Task: estimate the r²SCAN result for the 13 O atoms (those within 4 Å of the defect) at an O vacancy (charge +2; the missing O was bonded to 1 In, 1 Ga and 2 Zn; nearest metals Zn at 2.3 Å, In at 2.7 Å, Zn at 2.7 Å, Ga at 2.9 Å and Ga at 3.3 Å) in amorphous mixed oxide of indium, gallium and zinc in the atomic proportions 3:1:2 (remark: not checked against measurements; a learned potential made the glass; without the cell's charged background, about 0.2 eV higher per unit of positive charge).
Answer: mean initial-state O 1s binding-energy shift (relative to the same atoms without the defect) 0.06 eV